Computed values

Task: estimate the r²SCAN+rVV10//rev-vdW-DF2 result for the elementary step cyclo[CH(CH3)CH2CH2CH2CH2CH2]* → cyclo[C(CH3)CH2CH2CH2CH2CH2]* + H* on the Mo(110) surface (remark: not checked against measurements).
Answer: energy of reaction with all species adsorbed separately -0.17 eV

Q: What does optB88-vdW//rev-vdW-DF2 give for CH2CHCH2* → CH2CHCH* + H* on the Si-terminated CoSi2(111) surface (remark: not checked against measurements)?
A: The energy of reaction with all species adsorbed separately is -0.05 eV.

Task: estimate the RPBE//rev-vdW-DF2 result for SiHF2* → SiHF* + F* on Co/Si-terminated CoSi(100) (remark: not checked against measurements).
Answer: energy of reaction with all species adsorbed separately 0.54 eV

Q: What does ωB97M-V//r²SCAN+rVV10 give for the reaction O-H* + HfCp(NMe2)3 → O-Hf(C5H5)(NMe2)2* + HNMe2 (HfCp(NMe2)3 = (cyclopentadienyl)tris(dimethylamido)hafnium) at a full inhibitor layer of pyrrole (bound by pyrrole + OH* → C4H4N* + H2O; 3.3 per nm²) on a-HfO2 with a surface OH coverage of 6.7 per nm² (1.19 nm² cell) (remark: not checked against measurements; a surface atom is drawn up, over an unknown barrier; one patch of a glass that a learned potential made; other bonds change too)?
A: The adsorbed-product state energy with respect to the isolated reactants is -0.29 eV and the overall reaction energy, separated reactants to separated products is -0.14 eV.

Task: estimate the rev-vdW-DF2 result for the reaction Ir(cyclo[CCHCHCHCH])(C2H4)2* → Ir(C2H4)2* + cyclo[CCHCHCHCH]* on Ir(111) (remark: this method puts whole depositions too far uphill).
Answer: energy of reaction with all species adsorbed separately 0.58 eV

Task: estimate the rev-vdW-DF2//r²SCAN+rVV10 result for the reaction O-H* + HfCp(NMe2)3 → O-Hf(C5H5)(NMe2)2* + HNMe2 (HfCp(NMe2)3 = (cyclopentadienyl)tris(dimethylamido)hafnium) at a full inhibitor layer of 1,2,4-triazole (bound by triazole + OH* → C2H2N3* + H2O; 3.4 per nm²), less one molecule per cell, on a-SiO2 with a surface OH coverage of 4.1 per nm² (1.45 nm² cell) (remark: not checked against measurements; one patch of a glass that a learned potential made; the slab has a lower form).
Answer: adsorbed-product state energy with respect to the isolated reactants -1.43 eV and overall reaction energy, separated reactants to separated products -0.65 eV

Task: estimate the rev-vdW-DF2//r²SCAN+rVV10 result for the reaction [C5H7O2]* + HfCl4 → Cl* + [C5H7O2]HfCl3* at a full inhibitor layer of acetylacetone (enol) (bound by Hacac → C5H7O2* + ½ H2; 2.7 per nm²) on bare Co(0001) (1.47 nm² cell) (remark: not checked against measurements).
Answer: adsorbed-product state energy with respect to the isolated reactants -0.85 eV

Task: estimate the optB88-vdW//rev-vdW-DF2 result for the reaction CNH* → NH* + C* on Ru(0001) (remark: not checked against measurements).
Answer: energy of reaction with all species adsorbed separately -0.94 eV

Task: estimate the r²SCAN+rVV10 result for the reaction [C2H5O]* + RuCp2 → C5H5* + [C2H5O]Ru(C5H5) (RuCp2 = bis(cyclopentadienyl)ruthenium) at a full inhibitor layer of ethanol (bound by EtOH → C2H5O* + ½ H2; 4.7 per nm²) on Cu(111) (clean surface) (1.48 nm² cell) (remark: not checked against measurements).
Answer: overall reaction energy, separated reactants to separated products 2.33 eV

Q: What does r²SCAN+rVV10//rev-vdW-DF2 give for CCHCHCHCCHC* → CHCCHCHCHC* + C* on Rh(211) (remark: not checked against measurements; the slab's lower magnetic state isn't used)?
A: The energy of reaction with all species adsorbed separately is -0.63 eV.

Q: What does r²SCAN+rVV10 give for the reaction Mo(CO)6 → Mo(CO)5* + CO* at a full inhibitor layer of (dimethylamino)trimethylsilane (bound by SiMe3(NMe2) → SiC5H14N* + ½ H2; 2.0 per nm²) on bare W(110) (1.48 nm² cell) (remark: not checked against measurements; the inhibitors move aside, over an unknown barrier)?
A: The adsorbed-product state energy with respect to the isolated reactants is -4.56 eV.

Task: estimate the rev-vdW-DF2//r²SCAN+rVV10 result for the reaction SiH3* + H* → SiH2* + H2(g) (elimination from an adsorbed fragment; the group's H leaves with the other site's H) at two bonded surface atoms (Si-SiH3 and Si-H) on otherwise H-passivated Si(110) surface (1.25 nm² cell) (remark: not checked against measurements).
Answer: ΔE_rxn (separated products, best site found) 1.56 eV

Q: What does r²SCAN+rVV10//rev-vdW-DF2 give for AlH(CH3)2F* dissociation to AlH(CH3)F* + CH3* on RuAl(100)-Al (remark: this method puts whole depositions too far uphill)?
A: The energy of reaction with all species adsorbed separately is 0.15 eV.

Task: estimate the PBE0-D3(BJ) on r²SCAN+rVV10 geometries result for the reaction La-O + HF → La-F + H-O of one molecule with one La-O bond in non-crystalline La2Si2O7 (at one 2.46 Å bond picked as typical, with the attacked La bonded to 6 O, and the leaving O to 1 Si and 2 La at angles of 120° and 132° to the bond) (remark: the same calculation in r2SCAN+rVV10 missed its lab check on reaction energies; a learned potential made the glass; other bonds change too; the search is unsure in glasses with a metal; the molecule falls apart with no barrier).
Answer: overall reaction energy from the free gas molecule and guest-free glass to the product (negative if downhill) -0.35 eV

Q: What does rev-vdW-DF2 give for CH3N(C)CH2CH2N(CH)CH3* → CH3N(C)CH2CH2NCH3* + CH* on Al/Ni-terminated NiAl(110) (remark: not checked against measurements)?
A: The energy of reaction with all species adsorbed separately is -0.08 eV.

Task: estimate the ωB97M-V//r²SCAN+rVV10 result for the reaction [C5H7O2]* + Mo(cht)(CO)3 → [C5H7O2]Mo(cht)(CO)2* + CO (Mo(cht)(CO)3 = tricarbonyl(cycloheptatriene)molybdenum) at a full inhibitor layer of acetylacetone (enol) (bound by Hacac + NH2* → C5H7O2* + NH3; 3.4 per nm²), less one molecule per cell, on amorphous Si3N4 with surface densities of 4.3 NH2 and 4.3 NH per nm² (1.16 nm² cell) (remark: not checked against measurements; its edge-sharing tetrahedra may be unusually reactive; one patch of a glass that a learned potential made; the slab has a lower form).
Answer: adsorbed-product state energy with respect to the isolated reactants 0.18 eV and overall reaction energy, separated reactants to separated products 0.35 eV

Q: What does RPBE//rev-vdW-DF2 give for SiH2CH3* → SiHCH3* + H* on the Si-terminated NbSi2(10-12) surface (remark: not checked against measurements)?
A: The energy of reaction with all species adsorbed separately is -0.33 eV.

Task: estimate the r²SCAN+rVV10//rev-vdW-DF2 result for the reaction C2* → 2 C* on Al/Sc-terminated Al3Sc(111) precovered with 13.8 Al per nm² (1.16 nm² cell) (remark: not checked against measurements).
Answer: energy of reaction with all species adsorbed separately -1.22 eV

Task: estimate the RPBE//rev-vdW-DF2 result for CHCHCHCHC* → CCHCHCHC* + H* on the Ni/Si-terminated NiSi(010) surface (lattice parameters b < a < c) (remark: not checked against measurements; the surface itself rearranges).
Answer: energy of reaction with all species adsorbed separately 0.84 eV

Task: estimate the r²SCAN+rVV10//rev-vdW-DF2 result for the surface reaction Ti(N(CH3)2)(NH2)(ads) + H(ads) → Ti(NH2)(ads) + HN(CH3)2(ads) on N/Ti-terminated TiN(100) (remark: this method puts whole depositions too far uphill).
Answer: energy of reaction with all species adsorbed separately 1.23 eV

Task: estimate the RPBE//rev-vdW-DF2 result for the reaction Ru(CH3NC(CH3)NCH2)(Me-amd)(CO)2* → Ru(Me-amd)(CO)2* + CH3NC(CH3)NCH2* on Ru/Si-terminated CsCl-type RuSi(110) (Me-amd: N,N'-dimethylacetamidinate) (remark: this method puts whole depositions too far uphill).
Answer: energy of reaction with all species adsorbed separately -1.21 eV

Q: What does optB88-vdW//rev-vdW-DF2 give for the reaction CH3N* → CH3* + N* on Al/Ir-terminated IrAl(110) (remark: not checked against measurements)?
A: The energy of reaction with all species adsorbed separately is 0.58 eV.

Task: estimate the RPBE//rev-vdW-DF2 result for the reaction Mo(Cp)* → Mo(cyclo[CCHCHCHCH])* + H* on Mo/N-terminated β-Mo2N(001) (remark: this method puts whole depositions too far uphill).
Answer: energy of reaction with all species adsorbed separately 0.46 eV

Q: What does r²SCAN+rVV10 give for the reaction MoCl5 → MoCl4* + Cl* at a full inhibitor layer of acetic acid (bound by AcOH + OH* → C2H3O2* + H2O; 4.5 per nm²) on hydroxylated m-ZrO2(-111) with 4.5 bridging OH/nm² (1.33 nm² cell) (remark: not checked against measurements; a surface atom is drawn up, over an unknown barrier; other bonds change too)?
A: The adsorbed-product state energy with respect to the isolated reactants is -1.55 eV.